Simulation summary

## interstitial Sr in p-OSG (SiCOH), CH3/Si = 2/3, q = 0, average of the lowest-energy sites of the cells
DFT-r2SCAN results
remark: this method missed its lab check; the glass is a bond-switching model
distance from Sr to its nearest atom: 2.25 Å